- α-cristobalite SiO2(101) slab bearing 4.9 single silanols (≡Si-OH) per square nanometer of surface, band of the Si-O stretch of OH bonded to Si (mixed with the bend of OH bonded to Si; motion of the slab's own bonds; 4 modes per cell) at the reacting site before the step O-H* + InMe3 → O-InMe2* + CH4, 1.6 nm² cell: rev-vdW-DF2 (remark: not checked against measurements) out-of-plane IR intensity per cell 320 km/mol